| compound | method | min. d(Ca-C) to the dissociating ligand, reactant structure [Å] | longest Ca-C contact to the leaving ligand before dissociation, in the reactant [Å] | Σ(Wiberg-Mayer bond orders) to the leaving ligand | Bader fragment charge of the leaving ligand before dissociation [e] | electronic dissociation energy to frozen fragments [kJ mol⁻¹] |
|---|---|---|---|---|---|---|
| gas-phase reaction Ca(allyl)2 → Ca(allyl) + allyl | PBE0-D3(BJ) | 2.535 | 2.559 | 0.40 | -0.75 | 269 |